Computed values

| formula | symmetry | system | functional | computed largest eigenvalue gap in the neighborhood of the Fermi level [eV] | computed energy of the lowest unoccupied state relative to the highest occupied state [eV] |
|---|---|---|---|---|---|
| rhombohedral Cd6MgSeTe6 | R3m, rhombohedral | Zn substituting for Cd (site 4 of 6), 5.56% Zn | HSE06 | 1.581 | 1.581 |